Computed values

We ran r2SCAN with HSE06 band edges on the point defect F_O in nordenskiöldine (B2CaO6Sn) and found that its (−/+) charge transition level above the VBM is 4.37 eV and its (−/+) charge transition level below the CBM is 1.51 eV.
When the point defect Li_Mg in ordered Mg0.5Zn0.5Se (No. 115) (in the growth that favours it most) is calculated with r2SCAN+rVV10 with HSE06 band edges, the defect formation energy ΔHD,q (q = +1, EF = EV) is 0.96 eV, the defect formation energy ΔHD,q (q = 0, EF = EV) is 0.99 eV and the defect formation energy ΔHD,q (q = -1, EF = EV) is 1.60 eV.